Zn in the Σ11 (113) symmetric grain boundary with a [11̄0] tilt axis in bcc Mo, substitutional (Mo replaced), solute loading 1.01 atoms per nm²
functional: PBEsol + Landauer transport
remark: the same calculation in r2SCAN missed its lab check on pure metals' clean boundaries; may not be converged
ΔγGB (specific resistance change from the clean GB): 0.033 fΩ m²
area-normalized resistance: 0.850 fΩ m²
average probability of electron reflection: 51.7 %
Landauer conductance per unit area: 0.6087 ×10¹⁵ S/m²

monoclinic HfO₂, calcium-on-hafnium substitution paired with a missing oxygen atom (CaHf–VO), most stable geometry for each charge state
functional: DD-r2SCAN
remark: not checked against measurements
relaxation volume in charge state 0: 5.7 Å³
slope of the defect formation energy versus biaxial strain in the (001) plane (tensile positive) for charge state 0: -94 meV/%
strain derivative of the defect formation energy under uniaxial tension along [100], charge state 0: -42 meV/%

rutile GeO₂, rhodium-on-germanium substitution (RhGe)
functional: DD-RSH-CAM
remark: less sure for a partly filled d or f shell; the host's gap may be too wide
ε(+/0) − Ev: 1.23 eV
Ec − ε(+/0): 3.96 eV
ε(0/-) − Ev: 2.58 eV
Ec − ε(0/-): 2.62 eV

RuO₄ on Si(110) whose top Si atoms each carry one H, not dissociated, surface concentration 0.80E14 cm-2
functional: HSE06-D3//r2SCAN+rVV10
remark: not checked against measurements; at best metastable, as a reacted form is lower in r2SCAN+rVV10; a bond of the surface opens
E_ads (negative for stable adsorption): -3.48 eV

gaseous InCl(hfac), name: chloro(hexafluoroacetylacetonato)indium
functional: ωB97M-V//ωB97X-D3(BJ)
remark: not checked against measurements
adiabatic IE: 7.68 eV

ZnSnO₃ (amorphous), reaction Zn-O + H2O → Zn-OH + H-O of one molecule with one Zn-O bond, single site picked for low TS energy, d(Zn–O) = 2 Å, attacked Zn coordination 4 O, leaving O coordination 2 Zn + 1 Sn, angles to the bond at that O = 97°, 125°
functional: PBE0-D3(BJ) on r2SCAN+rVV10 geometries
remark: not checked against measurements; a learned potential made the glass; other bonds change too; the search is unsure in glasses with a metal; includes a lasting rearrangement of the glass
pre-reactive complex energy relative to the separated reactants (free molecule and empty glass): -0.27 eV

2H-WSe2 (P63/mmc) with Br on 1% of the Se sites (3.2×10²⁰ cm⁻³), bulk layered crystal, periodic array of neutral dopants, at the undoped r2SCAN+rVV10 lattice, no spin-orbit coupling
functional: LAK on r2SCAN+rVV10 geometries
remark: the same calculation in HSE06 missed its lab check
computed change in Eg with doping (host-like valence edge to host-like conduction edge): -0.036 eV

trigonal NNb₂ (space group P3̄1m, no. 162), interstitial carbon atom (Cᵢ), another low-energy site, C takes the site of one N and kicks it out, C with 6 Nb neighbors and 0.03 Å from the nearest ideal N site, host N off-lattice
functional: r2SCAN
remark: rough, from a coarse k-mesh
relaxation volume: 4.3 Å³